Task: estimate the r²SCAN result for CuHg2GaTe4 [I-42m].
Answer: ρ_calc 6.95 g/cm^3, E_coh per atom 2.35 eV/atom and density of states at the Fermi level 0.001 per eV per atom

Q: What does GGA-PBE give for thallium oxyfluoride [P4/nmm]?
A: The V/N is 14.9 Å^3/atom.

Task: estimate the HSE result for thallium cadmium fluoride [Amm2].
Answer: theoretical direct gap Eg^dir 5.41 eV

Q: What does HSE give for ScGaTa2O8 [P-4m2]?
A: The theoretical band gap Eg is 3.97 eV.

Q: What does r²SCAN give for CsFe2O4 [P6322]?
A: The V/N is 18.1 Å^3/atom.

Task: estimate the HSE result for NaAuSe [Cmcm].
Answer: theoretical band gap Eg 2.62 eV

Task: estimate the r2SCAN+rVV10 result for RbCoTe2 [P-1].
Answer: ρ_calc 5.18 g/cm^3 and E_coh per atom 3.20 eV/atom

Q: What does r²SCAN give for YAsO4 [P4/nbm]?
A: The net spin moment is 0.00 μB per atom.